Calculations on TiPtZnIn (F-43m) with DFT-r2SCAN yield a calculated band gap of 0.0 eV.
Calculations on Ca2Os2Ge2C (C2/m) (+1.2% shear strain between [010] and [001]) with r²SCAN+SOC yield a calculated band gap of 0.0 eV.
Calculations on InAgTe2 (I-42d) ([110] axis strained uniaxially by +0.75%) with DFT-PBEsol yield a lowest optical phonon at the zone centre (negative if imaginary) of 30.61 cm⁻¹.
Calculations on SrMg2Zn2 (I4/mmm) with DFT-r2SCAN yield a resistivity times mean free path, ρλ (along c) of 10.81 10⁻¹⁶ Ω m².